Computed values

TiSi3O8 [P-4m2, no. 115], in the GeSi3O8 lattice by r2SCAN => directionally averaged hole effective mass (harmonic mean) 1.519 m_e